{"compound": "Si", "space_group": "C2/m", "system": "+4.5% biaxial strain in the (001) plane", "method": "hybrid DFT (HSE06)", "computed energy band gap [eV]": 0.51, "measured": "unstrained Si (diamond-type): band gap = 1.1 eV (indirect)"}
{"compound": "ordered GaSe₀.₅S₀.₅", "space_group": "P3m1, #156", "method": "r2SCANh", "computed energy band gap [eV]": 2.25}